r²SCAN molecular dynamics predicts that the Te recoil in Sb2Te3 (tetradymite structure, bonded to 6 Sb, 140-atom cell at 0 K, at r2SCAN+rVV10's lattice, kicked along [0.66 -1 0.34 -0.02], 48° from pointing at a bonded neighbour, on a line that passes 0.9 Å from the Te atom 4.2 Å ahead, one trajectory after a recoil of 15.7 eV) has a residual Sb vacancy count of 0.00, a residual Te vacancy count of 1, a residual misplaced atom count (interstitial, shifted or anti-site) of 4, a like-atom replacement count of 0.00 and a final PKA displacement of 3.7 Å.